| Formula | Symmetry | Method | Theoretical lowest direct bandgap [eV] | Harmonic average of the effective mass of holes over crystal directions [m₀] |
|---|---|---|---|---|
| CdAl4Sb4Se | R3m | HSE | 1.521 | 0.231 |